Calculated properties

Cr<sub>4</sub>O<sub>3</sub>F<sub>9</sub> in No. 1
functional: r2SCAN+U
hole mass (at 27° from [01−1]): 3.0 m_e
hole mass (at 29° from the normal to the bc plane): 24 m_e
hole mass (at 7° from [111]): 34 m_e

NbNaKOF<sub>5</sub> in No. 33
functional: DFT (r2SCAN)
hole mass (along a): 42 m_e

NpCe<sub>2</sub>K<sub>3</sub>N<sub>6</sub> in No. 12
functional: DFT (r2SCAN)
hole mass (along a): 1.5 m_e
hole mass (along b): 1.6 m_e
hole mass (normal to the ab plane): 20 m_e

Eu<sub>2</sub>(C<sub>4</sub>O<sub>4</sub>)<sub>2</sub>(C<sub>2</sub>O<sub>4</sub>)·4H<sub>2</sub>O in No. 14
functional: r2SCAN+rVV10
hole mass (along b): 13 m_e
hole mass (at 13° from the normal to the ab plane): 13 m_e
hole mass (at 13° from a): 16 m_e

UMgCl<sub>6</sub> in No. 12
functional: r2SCAN+rVV10
hole mass (along a): 7.0 m_e
hole mass (normal to the ab plane): 39 m_e
hole mass (along b): 48 m_e

NpPO<sub>4</sub> in No. 14
functional: DFT (r2SCAN)
hole mass (along b): 31 m_e
hole mass (at 15° from c): 34 m_e

TiCa<sub>2</sub>Na<sub>4</sub>P<sub>4</sub> in No. 9
functional: DFT (r2SCAN)
hole mass (at 8° from the normal to the ab plane): 1.6 m_e
hole mass (at 8° from a): 3.0 m_e
hole mass (along b): 8.0 m_e

InCd<sub>2</sub>LiSe<sub>4</sub> in No. 8
functional: r2SCAN+rVV10
hole mass (along b): 0.51 m_e
hole mass (at 4° from c): 1.5 m_e
hole mass (at 4° from the normal to the bc plane): 2.2 m_e

CrNaF<sub>6</sub> in No. 62
functional: r2SCAN+U
hole mass (along b): 9.4 m_e

CrHo<sub>2</sub>O<sub>6</sub> in No. 15
functional: DFT (r2SCAN)
hole mass (along b): 1.8 m_e
hole mass (at 6° from c): 2.8 m_e
hole mass (at 6° from the normal to the bc plane): 12 m_e

TlLuSe<sub>2</sub>O<sub>8</sub> in No. 164
functional: DFT (r2SCAN)
hole mass (in the ab plane): 14 m_e
hole mass (along c): 8.5 m_e

Li2ZnBr4 in Pnma
functional: DFT (r2SCAN)
hole mass (along a): 2.2 m_e
hole mass (along b): 2.4 m_e
hole mass (along c): 3.9 m_e

MoHgCl<sub>6</sub> in No. 2
functional: r2SCAN+U+rVV10
hole mass (at 3° from [110]): 3.5 m_e
hole mass (at 2° from [1−10]): 9.7 m_e
hole mass (at 3° from the normal to the ab plane): 26 m_e

PrHoH2Br4 in P-6m2, No. 187
functional: r2SCAN+rVV10
hole mass (in the ab plane): 2.4 m_e
hole mass (along c): 5.5 m_e

Cs2AcScTe4 in P2/m
functional: r2SCAN+rVV10
hole mass (at 3° from a): 0.35 m_e
hole mass (along b): 0.64 m_e
hole mass (at 3° from the normal to the ab plane): 2.6 m_e

Lu<sub>2</sub>O<sub>2</sub>Se in No. 164
functional: DFT (r2SCAN)
hole mass (in the ab plane): 0.50 m_e
hole mass (along c): 5.5 m_e